{"formula": "FeCu2Co2Pt4", "sg": "Cm", "xc": "PBEsol", "volume per atom [A^3/atom]": 13.0}
{"formula": "Rb2SrZn2Se3S", "sg": "Cm", "xc": "PBEsol", "volume per atom [A^3/atom]": 28.2}